Task: estimate the PET-OMat-S (machine-learned potential) result for SrCdP in P-6m2 (remark: without LO-TO splitting).
Answer: ω$_{max}$(Γ) 235 cm⁻¹

Q: What does PET-OMat-S (machine-learned potential) give for NaScZn$_4$P$_4$ in P2/m?
A: The modulus of rigidity (Hill average) is 43.74 GPa, the VRH-averaged elastic modulus E is 108.3 GPa, the Poisson's ratio (Voigt–Reuss–Hill average) is 0.238, the polycrystalline longitudinal sound velocity is 5.538 km s⁻¹, the isotropic aggregate V$_S$ is 3.247 km s⁻¹ and the Debye temperature from elastic wave velocities is 407.8 K.